First-principles data

The Mössbauer signal from 237Np nuclei in ScNpO4 (scandium neptunium oxide) (Cmmm) was studied in r2SCAN, where its Np Mössbauer isomer shift with respect to NpAl2 equals -36 mm/s.
TiCu2Au3 intermetallic (P4/mmm) was studied in r2SCAN, where its lightness in the CIE L*a*b* color space equals 80, its CIELAB a* (+ red, − green) equals 2, its CIELAB b* (+ yellow, − blue) equals 1 and its chroma C* equals 2.
Within r2SCAN, ScHf3P4 (scandium hafnium phosphide) (P2/c) is found to have an average Bader volume of Sc of 10.3 Å3, an average Bader volume of Hf of 13.2 Å3 and an average Bader volume of P of 23.5 Å3.
Co(C2H8N2)(C2O4) (P-1) was studied in r2SCAN+rVV10 shifted to the HSE06 gap, where its refractive index for 589 nm light polarised at an angle of 49° to the a-axis equals 1.57, its n (λ = 589 nm, E at 42° to c) equals 1.60 and its refractive index at 589 nm for light polarized at 3° to b equals 1.81.
Within r2SCAN, Sr2Ni2Cu intermetallic (Immm) is found to have an unscreened intraband plasma energy of 3.47 eV, a lowest principal unscreened plasma frequency of 2.78 eV, a lowest volume plasmon energy E_p of 7.58 eV, a plasmonic FOM (−Re ε/Im ε) at 633 nm of 0.16, a fraction of incident sunlight absorbed by an opaque specimen of 46 % and a VLT (10 nm film) of 35 %.
LiTlMnBr6 (lithium thallium manganese bromide) (P312) was studied in r2SCAN+U+rVV10, where its electron effective mass in the ab plane equals 0.29 m₀ and its electron effective mass along c equals 0.24 m₀.
LaCuBr4 (C2/c) was studied in r2SCAN+rVV10, where its average Bader volume of La equals 21.1 Å3, its average Bader volume of Cu equals 14.9 Å3 and its average Bader volume of Br equals 34.4 Å3.
NaFeBr4 (Pnma) was studied in r2SCAN+U+rVV10, where its formation energy per atom equals -1.0 eV per atom.
AcCuGa6 intermetallic (P4/mmm) was studied in r2SCAN, where its imaginary dielectric function ε_2 (interband only) at 3 eV equals 22 and its imaginary dielectric function ε_2 (interband only) at 5 eV equals 6.0.
LiIn2PuBr6 (lithium indium plutonium bromide) (R-3) was studied in r2SCAN+rVV10, where its conduction-band density-of-states effective mass equals 8.1 m₀, its N_c at 300 K equals 5.8e+20 per cm³, its energy offset of the next same-spin conduction band equals 0.00 eV, its energy of the opposite-spin conduction band minimum above the CBM equals 1.51 eV, its valence band DOS mass equals 19 m₀ and its effective density of states in the valence band at 300 K equals 2.1e+21 per cm³.
LiAcMgSe3 (lithium actinium magnesium selenide) (P2_1/m) was studied in HSE06, where its calculated band gap equals 2.4 eV.
Within r2SCAN, Y4MgCu (F-43m) is found to have an atomic volume of 28 Å³/atom.
Within r2SCAN+rVV10, CsLi2P (cesium lithium phosphide) (Pmmn) is found to have a hole effective mass along the a axis of 0.32 m₀ and a m_h* along b of 0.89 m₀.
TiCuZn11 intermetallic (C2/m) was studied in r2SCAN, where its atomic volume equals 14 Å³/atom.
NiP2TeO8 (P-1) was studied in HSE06, where its magnitude of the largest Ni magnetic moment within atomic spheres equals 1.69 μ_B.
Ti6NbIn intermetallic (Pm-3) was studied in r2SCAN, where its atomic volume equals 18 Å³/atom.
Cu6Zn5 (Immm) was studied in r2SCAN, where its unscreened plasma frequency equals 7.53 eV, its Fermi-surface rms average of v_F equals 10.8 ×10⁵ m/s, its interconnect figure of merit ρλ equals 9.69 ×10⁻¹⁶ Ω m², its minimum plasma energy ħω_p equals 7.36 eV, its highest plasma frequency ω_p in any direction equals 7.66 eV and its resistivity scaling figure of merit ρλ for the best axis equals 8.95 ×10⁻¹⁶ Ω m².
GdSbO4 (P2_1/c) was studied in r2SCAN, where its m_h* along b equals 6.2 m₀, its hole effective mass m_h* at 8° from the (001) normal equals 16 m₀ and its hole band mass in a direction inclined at 8° to [100] equals 22 m₀.
Ag6ZnSb (silver zinc antimonide) (P-1) was studied in r2SCAN, where its absorption cross section per particle volume (C_abs/V) for a small sphere immersed in water, 400 to 700 nm equals 16 μm²/μm³ and its absorption cross section per particle volume (C_abs/V) for a small sphere immersed in water, 700 to 1350 nm equals 4.0 μm²/μm³.
Within r2SCAN, Tl3Cu2PdF9 (thallium copper palladium fluoride) (P-3m1) is found to have a Cu spin moment magnitude (with SOC) of 0.67 μ_B and a Pd spin moment magnitude (with SOC) of 1.23 μ_B.
Zr2TcTl intermetallic (P4/mmm) was studied in r2SCAN, where its density of states at the Fermi energy equals 0.35 per eV per atom.
Within r2SCAN, Zr2Nb4Au3C3 (zirconium niobium gold carbide) (C2/c) is found to have an unscreened plasma frequency of 2.96 eV, a Fermi-surface rms average of v_F of 3.05 ×10⁵ m/s, an interconnect figure of merit ρλ of 18.8 ×10⁻¹⁶ Ω m², a minimum plasma energy ħω_p of 2.31 eV, a highest plasma frequency ω_p in any direction of 3.37 eV and a resistivity scaling figure of merit ρλ for the best axis of 15.2 ×10⁻¹⁶ Ω m².
Li3AgH4 (lithium silver hydride) (Pmn2_1) was studied in HSE06, where its calculated minimum direct band gap equals 3.73 eV and its calculated band gap with SOC equals 3.55 eV.
Within r2SCAN, AgIn2Sn (P-3m1) is found to have a Fermi-level density of states g(E_F) in the presence of SOC of 0.43 per eV per atom.
Tl4AlF7 (C2/m) was studied in HSE06, where its calculated minimum direct band gap equals 4.47 eV, its calculated band gap with SOC equals 4.00 eV and its calculated SOC-corrected minimum direct gap equals 4.29 eV.
Within r2SCAN, SrIr2Zn9 intermetallic (I4_1/amd) is found to have a Bader partial charge averaged over Sr sites of 1.39 e, a Bader partial charge averaged over Ir sites of -1.25 e and a Bader partial charge averaged over Zn sites of 0.12 e.
Within r2SCAN, YAg2AsSe4 (P2/m) is found to have an atomic volume of 23 Å³/atom.
Cu4Au4Ge (copper gold germanide) (I4/mmm) was studied in r2SCAN, where its C11 equals 162 GPa, its C12 equals 128 GPa, its C13 equals 132 GPa, its C33 equals 156 GPa, its C44 equals 31.9 GPa and its C66 equals 21.5 GPa.
ordered FeAs1.5P0.5 (Pm) was studied in r2SCAN, where its valence-band separation E_v1 − E_v2 equals 0.06 eV.
C19H14F3N3 (P-1) was studied in r2SCAN with spin–orbit coupling, where its r2SCAN+SOC band gap equals 2.25 eV.
Sr2P2TeO9 (P-1) was studied in r2SCAN, where its hole effective mass m_h* at 16° from the b* axis equals 3.0 m₀, its effective mass of holes at an angle of 8° to [10−1] equals 6.2 m₀ and its effective mass of holes at an angle of 10° to [111] equals 14 m₀.
Sr5Al5Sn intermetallic (P-6m2) was studied in r2SCAN, where its unscreened intraband plasma energy equals 2.49 eV, its lowest principal unscreened plasma frequency equals 2.41 eV, its lowest volume plasmon energy E_p equals 11.37 eV, its fraction of incident sunlight absorbed by an opaque specimen equals 47 %, its VLT (10 nm film) equals 24 % and its hyperbolic window width equals 0.00 eV.